crystal	symmetry	theory	peak figure of merit with electrons at 300 K for the calculated lattice
CeSr3S7	Imm2	derived from AMSET without the carriers' screening of phonons (r2SCAN's bands fitted to HSE06's, with spin-orbit coupling), and from the phonons' Boltzmann equation (r2SCAN+rVV10)	0.015
ZnAg2SiTe4	I-4	derived from AMSET without the carriers' screening of phonons (r2SCAN's bands fitted to HSE06's, with spin-orbit coupling), and from the phonons' Boltzmann equation (r2SCAN+rVV10)	0.267